Calculated properties

Compound & Symmetry & Theory & Result & experimental value \\
\hline
orthorhombic TaPdGe (tantalum palladium germanide) & Pnma & r²SCAN & interband ε2 (3 eV) 14; interband ε2 (5 eV) 11 & - \\
rhombohedral La-Sc-Pt-Al compound LaSc$_{2}$Pt$_{4}$Al & R-3m & r²SCAN & colour CIELAB (L*) 84; colour CIELAB (a*) -5; colour CIELAB (b*) 20; colour CIELAB (C*) 20 & - \\
orthorhombic Ca$_{6}$Ag$_{5}$Ge (calcium silver germanide) & Cmmm & r²SCAN & nearest neighbours (Ca–Ge) 3.12 Å; nearest neighbours (Ca–Ag) 3.15 Å & - \\
tetragonal Sr$_{2}$La$_{4}$Sb$_{3}$N$_{2}$ & I4/mmm & r2SCAN+rVV10 & width of hyperbolic range 0.35 eV; mean interband ε2 from 800 to 2500 nm 2.8 & - \\
monoclinic IrP$_{3}$O$_{9}$ & Cc & r²SCAN & mean Bader basin volume (Ir) 13.5 Å³; mean Bader basin volume (P) 2.8 Å³; mean Bader basin volume (O) 14.9 Å³ & - \\
Sr2InSbTe5 & Cmc21 & r2SCAN+rVV10 & mean Bader basin volume (Sr) 21.0 Å³; mean Bader basin volume (In) 22.8 Å³; mean Bader basin volume (Sb) 25.4 Å³; mean Bader basin volume (Te) 43.0 Å³ & - \\
lithium nitrate & #167 & r2SCAN shifted to the HSE06 gap & refractive index at 589 nm (across c) 1.82; refractive index at 589 nm (along c) 1.43 & refractive index = 1.735 (at 589 nm, in the basal plane), refractive index = 1.435 (at 589 nm, along c) \\
trigonal CdRhTeO$_{6}$ & P-31c & r²SCAN & volume 12.4 Å³/atom & - \\
orthorhombic V-Mn compound V$_{5}$Mn & Cmmm & r²SCAN & largest spin moment within a sphere 2.17 μB & - \\
C11H20Cl3NO3 & P21 & r2SCAN+rVV10 & mean Bader basin volume (C) 7.5 Å³; mean Bader basin volume (H) 6.0 Å³; mean Bader basin volume (O) 16.7 Å³; mean Bader basin volume (N) 9.7 Å³; mean Bader basin volume (Cl) 29.7 Å³ & - \\
trigonal ordered Cs$_{0.5}$Rb$_{1.5}$KBi & P3m1 & r2SCAN+rVV10 shifted to the HSE06 gap & calculated onset above band gap 0.27 eV; onset of direct absorption at 10 per μm 1.71 eV; direct absorption at 589 nm 39 per μm; efficiency of an ideal solar cell 0.5 μm thick by direct absorption 9.5 % & - \\
Sr2LaZn6 & P6/mmm & r²SCAN & shear modulus 16.7 GPa; Young's modulus 44.6 GPa; Poisson ratio 0.34; density 5.37 g/cm³; hydrostatic bulk modulus 43.8 GPa; universal anisotropy index 0.19 & - \\